{"compound": "Ge2Pb3C3Sn2", "space_group": "P3m1", "method": "LDA", "density of states within about 0.2 eV of the Fermi level [states/eV per atom]": 0.459}
{"compound": "GaIn4P3Sb2", "space_group": "R3m", "system": "+1.5% isotropic strain within the (0001) plane", "method": "PBEsol", "volume [Å³ per atom]": 28.4}
{"compound": "ordered Ge0.3Si0.7", "space_group": "Imm2", "system": "+1.6% isotropic strain within the (001) plane", "method": "GFN1-xTB (tight binding)", "calculated smallest direct gap [eV]": 0.226}
{"compound": "AgTl5Se3", "space_group": "P-62m", "method": "PET-OMat-S (machine-learned potential)", "lowest optical phonon at the zone centre (negative if imaginary) [cm⁻¹]": -45.86}
{"compound": "GeWTe3", "system": "nanosheet", "method": "PBEsol", "mean distance to the nearest neighbour [Å]": 2.560, "height between the outermost atoms [Å]": 3.579, "lattice constant a [Å]": 6.713, "mean distance from the W site to its 6 nearest neighbours [Å]": 2.783}
{"compound": "MoSSe", "system": "nanosheet, under an in-plane biaxial strain of +3%", "method": "PET-OMat-S (machine-learned potential)", "remark": "without LO-TO splitting", "highest zone-center phonon frequency [cm⁻¹]": 417}
{"compound": "Pd3Ni5Si8", "space_group": "Cm", "system": "+1.5% uniaxial strain along [001]", "method": "PET-OMat-S (machine-learned potential)", "energy relative to the unstrained cell [meV/atom]": 1.209, "uniaxial stress, positive in tension [GPa]": 1.971}
{"compound": "YIn4N5", "space_group": "I4/m", "system": "+1.5% biaxial strain in the (001) plane, other dimensions held", "method": "r2SCAN", "mean distance to the nearest neighbour [Å]": 2.315, "shortest distance from In to its first shell of neighbours [Å]": 2.298, "longest distance from In to its first shell of neighbours [Å]": 2.399}